Simulation summary

CF₂O adsorbed on the Cu(111) surface; rev-vdW-DF2 (remark: this method missed its lab check); energy of adsorption (negative = exothermic) -0.17 eV; formation energy with H₂O(g), CH₄(g), HF(g) and H₂(g) as reference species 2.59 eV
fluorinated m-ZrO₂(1̄11) (18.0 F/nm²) with adsorbed H₂S, non-dissociative adsorption, θ = 0.75 nm⁻²; HSE06-D3//r2SCAN+rVV10 (remark: not checked against measurements; the surface is metastable, as it has a lower form; a bond of the surface opens); adsorption energy, defined as E(adsorbate/surface) − E(surface) − E(free adsorbate) -0.74 eV
GaEt3 adsorbed on Si0.5Ge0.5(100)-(2×1), with one H on each dimer atom, non-dissociative adsorption, θ = 0.82 nm⁻²; rev-vdW-DF2//r2SCAN+rVV10 (remark: not checked against measurements; one random arrangement of the alloy); adsorption energy, defined as E(adsorbate/surface) − E(surface) − E(free adsorbate) -0.60 eV
NH2 adsorbed on hydroxylated wurtzite ZnO(10-10), with 3.0 terminal OH, 3.0 bridging OH and 3.0 H2O per nm², coverage 0.75 per nm², intact; ωB97M-V//r2SCAN+rVV10 (remark: not checked against measurements); adsorption energy, defined as E(adsorbate/surface) − E(surface) − E(free adsorbate) -0.22 eV